Calculated properties

encounter complex for gas-phase conversion of ScBr₃ and BCl₃ into ScBr₂Cl and BBrCl₂ by ligand exchange, multiplicity: singlet by PW6B95-D3(BJ)//ωB97X-D3(BJ) (remark: not checked against measurements) => relative enthalpy ΔH at 298 K (isolated reactants taken as zero) -53.9 kJ/mol
product complex of the gas-phase ligand exchange Cu(dmap)2 + AlCl3 → Cu(dmap)Cl + Al(dmap)Cl2, doublet; dmap: 1-dimethylamino-2-propoxide by r2SCAN-D4//ωB97X-D3(BJ) (remark: not checked against measurements) => relative enthalpy ΔH at 298 K (isolated reactants taken as zero) -313.6 kJ/mol
gas-phase Ta(CH₃)₄Cl + Al(CH₃)₃ ligand-exchange product complex before dissociation into Ta(CH₃)₅ and Al(CH₃)₂Cl, multiplicity: singlet by PW6B95-D3(BJ)//ωB97X-D3(BJ) (remark: not checked against measurements) => relative enthalpy ΔH at 298 K (isolated reactants taken as zero) -49.3 kJ/mol
reactant complex of the gas-phase reaction MoCp2 + Si(OH)(OSiH3)3 → MoH(OSi(OSiH3)3)Cp2, triplet; second reactant: a molecular model of a lone silanol; surface modeled: silica by ωB97M-V//ωB97X-D3(BJ) (remark: not checked against measurements) => relative enthalpy ΔH at 298 K (isolated reactants taken as zero) -42.8 kJ/mol
the reactant complex of the gas-phase protolysis RhF6 + (CH3)3CNH2 → Rh((CH3)3CNH)F5 + HF, quartet by r2SCAN-D4//ωB97X-D3(BJ) (remark: not checked against measurements) => relative enthalpy ΔH at 298 K (isolated reactants taken as zero) -158.4 kJ/mol
reactant adduct in the vapor-phase protolysis step IrF₆ + CH₃SH → Ir(CH₃S)F₅ + HF, quartet spin state by PW6B95-D3(BJ)//ωB97X-D3(BJ) (remark: not checked against measurements; strong spin-orbit coupling is left out) => relative enthalpy ΔH at 298 K (isolated reactants taken as zero) -70.3 kJ/mol
gas-phase TaH₂Br₃ + AlH₃ ligand-exchange product complex before dissociation into TaH₃Br₂ and AlH₂Br, multiplicity: singlet by ωB97M-V//ωB97X-D3(BJ) (remark: not checked against measurements) => relative enthalpy ΔH at 298 K (isolated reactants taken as zero) -168.7 kJ/mol
precursor complex for gas-phase protolysis, Sn(N(CH₃)₂)4 + CH₃OH → Sn(N(CH₃)₂)3(CH₃O) + HN(CH₃)₂, multiplicity: singlet by r2SCAN-D4//ωB97X-D3(BJ) (remark: not checked against measurements) => relative enthalpy ΔH at 298 K (isolated reactants taken as zero) -33.7 kJ/mol
SiH(CH₃)₃···GeH₂ reactant complex on the gas-phase insertion pathway to CH₃Si(CH₃)₂GeH₃, multiplicity: singlet by r2SCAN-D4//ωB97X-D3(BJ) (remark: not checked against measurements) => relative enthalpy ΔH at 298 K (isolated reactants taken as zero) -70.2 kJ/mol
gas-phase IrH₂F₄ + AlH₃ ligand-exchange product complex before dissociation into IrH₃F₃ and AlH₂F, 2S+1 = 2 by ωB97M-V//ωB97X-D3(BJ) (remark: not checked against measurements; a species has a lower, rearranged form; strong spin-orbit coupling is left out) => relative enthalpy ΔH at 298 K (isolated reactants taken as zero) -521.2 kJ/mol
reactant complex of the gas-phase silylation Cu(iPr-amd) + SiH2Cl2 → Cu(SiHCl2) + HiPr-amd, singlet; HiPr-amd: N,N'-diisopropylacetamidine, iPr-amd: N,N'-diisopropylacetamidinate by PBE0-D3(BJ)//ωB97X-D3(BJ) (remark: not checked against measurements) => relative enthalpy ΔH at 298 K (isolated reactants taken as zero) -100.0 kJ/mol
reactant complex of the gas-phase ligand exchange SiH(CH3)2(N(CH3)2) + AlH3 → SiH2(CH3)(N(CH3)2) + AlH2(CH3), multiplicity: singlet by PBE0-D3(BJ)//ωB97X-D3(BJ) (remark: not checked against measurements) => relative enthalpy ΔH at 298 K (isolated reactants taken as zero) -125.1 kJ/mol